Simulation summary

SrAuHg₄ (P6̄) was studied in r²SCAN, where its root-mean-square Fermi velocity equals 4.99 10⁵ m/s, its plasma frequency along a equals 3.34 eV, its plasma frequency along b equals 3.34 eV and its plasma frequency along c equals 4.03 eV.
Within r²SCAN, CuAg₂Zn₃ (P4/mmm) is found to have a root-mean-square Fermi velocity of 13.71 10⁵ m/s.
Within r²SCAN, Ru2CuAl3 (Cmmm) is found to have a root-mean-square Fermi velocity of 5.47 10⁵ m/s.
Within r²SCAN, Bi₂Te (P3̄m1) is found to have a root-mean-square Fermi velocity of 14.84 10⁵ m/s, a plasma frequency along a of 10.01 eV, a plasma frequency along b of 10.01 eV and a plasma frequency along c of 10.42 eV.
Within r²SCAN, Ta2NbB2 (P4/mbm) is found to have a root-mean-square Fermi velocity of 6.64 10⁵ m/s, a plasma frequency along a of 4.32 eV, a plasma frequency along b of 4.32 eV and a plasma frequency along c of 5.39 eV.
W₂MnB₂ (P4/mbm) was studied in r²SCAN, where its root-mean-square Fermi velocity equals 4.62 10⁵ m/s, its plasma frequency along a equals 4.28 eV, its plasma frequency along b equals 4.28 eV and its plasma frequency along c equals 3.66 eV.
Cu₄Zn₃Al (Im3̄m) was studied in r²SCAN, where its root-mean-square Fermi velocity equals 12.67 10⁵ m/s, its plasma frequency along a equals 8.32 eV, its plasma frequency along b equals 8.32 eV and its plasma frequency along c equals 8.32 eV.
Within r²SCAN, Cu3Zn2Ga (P3m1) is found to have a root-mean-square Fermi velocity of 9.26 10⁵ m/s, a plasma frequency along a of 4.00 eV, a plasma frequency along b of 4.00 eV and a plasma frequency along c of 4.53 eV.
Mo₂Si (I4/mcm) was studied in r²SCAN, where its root-mean-square Fermi velocity equals 4.24 10⁵ m/s, its plasma frequency along a equals 4.01 eV, its plasma frequency along b equals 4.01 eV and its plasma frequency along c equals 6.10 eV.
Hf3Sn (P63/mmc) was studied in r²SCAN, where its root-mean-square Fermi velocity equals 3.46 10⁵ m/s, its plasma frequency along a equals 2.86 eV, its plasma frequency along b equals 2.86 eV and its plasma frequency along c equals 3.75 eV.
Within r²SCAN, Sc₃Ir (Cmcm) is found to have a root-mean-square Fermi velocity of 2.40 10⁵ m/s, a plasma frequency along a of 3.31 eV, a plasma frequency along b of 1.72 eV and a plasma frequency along c of 2.44 eV.
HfMo2 (Fd-3m) was studied in r²SCAN, where its root-mean-square Fermi velocity equals 6.14 10⁵ m/s, its plasma frequency along a equals 5.12 eV, its plasma frequency along b equals 5.12 eV and its plasma frequency along c equals 5.12 eV.
Within r²SCAN, Sc₃ZrN₄ (Cmmm) is found to have a root-mean-square Fermi velocity of 8.61 10⁵ m/s, a plasma frequency along a of 5.12 eV, a plasma frequency along b of 4.91 eV and a plasma frequency along c of 5.14 eV.
Mg2Ag3In (P-3m1) was studied in r²SCAN, where its root-mean-square Fermi velocity equals 12.66 10⁵ m/s, its plasma frequency along a equals 7.35 eV, its plasma frequency along b equals 7.35 eV and its plasma frequency along c equals 6.72 eV.
A15 Mo3Ge (Pm-3n) was studied in r²SCAN, where its root-mean-square Fermi velocity equals 6.32 10⁵ m/s, its plasma frequency along a equals 5.77 eV, its plasma frequency along b equals 5.77 eV and its plasma frequency along c equals 5.77 eV.
Within r²SCAN, TaBeB (I4₁md) is found to have a root-mean-square Fermi velocity of 6.58 10⁵ m/s, a plasma frequency along a of 2.23 eV, a plasma frequency along b of 2.23 eV and a plasma frequency along c of 2.08 eV.
Within r²SCAN, CuTeSe (P3m1) is found to have a root-mean-square Fermi velocity of 9.47 10⁵ m/s, a plasma frequency along a of 6.82 eV, a plasma frequency along b of 6.82 eV, a plasma frequency along c of 8.07 eV and a mean plasma frequency within the layers in r2SCAN of 6.82 eV.
NdNiAl₄Ge₂ (R3̄m) was studied in r²SCAN, where its root-mean-square Fermi velocity equals 6.97 10⁵ m/s and its ratio of the middle to the lowest plasma frequency equals 1.4.
Within r²SCAN, Sc₄Mo₃ (R3̄) is found to have a root-mean-square Fermi velocity of 1.65 10⁵ m/s, a plasma frequency along a of 1.48 eV, a plasma frequency along b of 1.48 eV and a plasma frequency along c of 1.72 eV.
Within r²SCAN, CsBa₂LaNi₈P₈ (P4/nmm) is found to have a root-mean-square Fermi velocity of 4.67 10⁵ m/s, a plasma frequency along a of 5.08 eV, a plasma frequency along b of 5.08 eV, a plasma frequency along c of 0.37 eV and a ratio of the middle to the lowest plasma frequency of 13.7.
Within r²SCAN, Ag₁₂Al₁₇ (I4̄3m) is found to have a root-mean-square Fermi velocity of 8.10 10⁵ m/s, a plasma frequency along a of 5.75 eV, a plasma frequency along b of 5.75 eV and a plasma frequency along c of 5.75 eV.
Within r²SCAN, SrHfZr₂N₄ (R3̄m) is found to have a root-mean-square Fermi velocity of 7.30 10⁵ m/s, a plasma frequency along a of 4.80 eV, a plasma frequency along b of 4.80 eV, a plasma frequency along c of 4.44 eV and a ratio of the middle to the lowest plasma frequency of 1.1.
Within r²SCAN, Ta₄ReRu (Cmmm) is found to have a root-mean-square Fermi velocity of 6.98 10⁵ m/s, a plasma frequency along a of 5.39 eV, a plasma frequency along b of 4.22 eV and a plasma frequency along c of 5.13 eV.
InTiS₂ (P6₃/mmc) was studied in r²SCAN, where its root-mean-square Fermi velocity equals 5.47 10⁵ m/s, its plasma frequency along a equals 5.07 eV, its plasma frequency along b equals 5.07 eV and its plasma frequency along c equals 2.26 eV.
V₃GaC₂ (P6₃/mmc) was studied in r²SCAN, where its root-mean-square Fermi velocity equals 2.97 10⁵ m/s, its plasma frequency along a equals 4.13 eV, its plasma frequency along b equals 4.13 eV and its plasma frequency along c equals 1.97 eV.
Within r²SCAN, TiAl₃ (I4/mmm) is found to have a root-mean-square Fermi velocity of 4.74 10⁵ m/s, a plasma frequency along a of 3.77 eV, a plasma frequency along b of 3.77 eV and a plasma frequency along c of 2.26 eV.
NbS (P6̄m2) was studied in r²SCAN, where its root-mean-square Fermi velocity equals 5.91 10⁵ m/s, its plasma frequency along a equals 5.50 eV, its plasma frequency along b equals 5.50 eV and its plasma frequency along c equals 7.13 eV.
Within r²SCAN, Ta₂In₂CS₂ (R3̄m) is found to have a root-mean-square Fermi velocity of 8.73 10⁵ m/s, a plasma frequency along a of 6.54 eV, a plasma frequency along b of 6.54 eV and a plasma frequency along c of 2.69 eV.
Within r²SCAN, HgZn₃ (Pm3̄m) is found to have a root-mean-square Fermi velocity of 15.98 10⁵ m/s, a plasma frequency along a of 11.08 eV, a plasma frequency along b of 11.08 eV and a plasma frequency along c of 11.08 eV.
Mg₂PbN (R3̄m) was studied in r²SCAN, where its root-mean-square Fermi velocity equals 9.31 10⁵ m/s, its plasma frequency along a equals 7.02 eV, its plasma frequency along b equals 7.02 eV and its plasma frequency along c equals 2.43 eV.
Within r²SCAN, Hf₃ZrN₄ (Pm3̄m) is found to have a root-mean-square Fermi velocity of 10.76 10⁵ m/s, a plasma frequency along a of 8.91 eV, a plasma frequency along b of 8.91 eV and a plasma frequency along c of 8.91 eV.
PbSn₂As₂ (R3̄m) was studied in r²SCAN, where its root-mean-square Fermi velocity equals 8.81 10⁵ m/s, its plasma frequency along a equals 4.04 eV, its plasma frequency along b equals 4.04 eV and its plasma frequency along c equals 5.02 eV.